DFT results

Q: What does DFT-r2SCAN give for the 121Sb Mössbauer spectrum of ScHfNi2Sb2 in I-42d, tetragonal?
A: The Sb isomer shift δ (vs. InSb) is 2.75 mm/s, the electric quadrupole interaction parameter eQV_zz for antimony is 0.59 mm/s, the electric field gradient Vzz at Sb is -1.35 ×10²¹ V/m² and the EFG asymmetry parameter η at the Sb site is 0.66.

Task: estimate the r2SCAN+rVV10 result for the 121Sb Mössbauer spectrum of Ba2CaSb2 in Ibam, orthorhombic.
Answer: Sb isomer shift δ (vs. InSb) 1.26 mm/s, electric quadrupole interaction parameter eQV_zz for antimony -1.49 mm/s, electric field gradient Vzz at Sb 3.40 ×10²¹ V/m² and EFG asymmetry parameter η at the Sb site 0.90

Q: What does r2SCAN+rVV10 give for the 121Sb Mössbauer spectrum of BaSb2Te4 in Cmcm?
A: The Sb isomer shift δ (vs. InSb) is -6.45 mm/s, the electric quadrupole interaction parameter eQV_zz for antimony is 2.41 mm/s, the electric field gradient Vzz at Sb is -5.49 ×10²¹ V/m² and the EFG asymmetry parameter η at the Sb site is 0.20.

Q: What does r2SCAN+rVV10 give for the 121Sb Mössbauer spectrum of C12H20AuF6N4Sb in P-1?
A: The Sb isomer shift δ (vs. InSb) is 9.89 mm/s, the electric quadrupole interaction parameter eQV_zz for antimony is 0.69 mm/s, the electric field gradient Vzz at Sb is -1.56 ×10²¹ V/m² and the EFG asymmetry parameter η at the Sb site is 0.18.